DFT results

Hf8C4N (R-3m), Zr substituting for Hf (3-fold site), 1 in 16 | optB88-vdW | density of states within about 0.4 eV of the Fermi level 0.365 states/eV per atom
Ba₂O₆PdY (Fm-3m, no. 225), Zr-on-Y substitution, 1 in every 4 substituted | r2SCAN | lattice constant a 8.308 Å | mean distance from the doped site to its 6 nearest neighbours 2.106 Å | change in volume per atom -1.384 %
WPtAu (P4/nmm) | r2SCAN | volume 16.2 Å³/atom
Al₈Mo₂Nb, (100) slab, roughly 14 angstroms thick, using the ordered phase's crystallographic axes, outermost aluminum atoms replaced by copper | HISS | work function 4.56 eV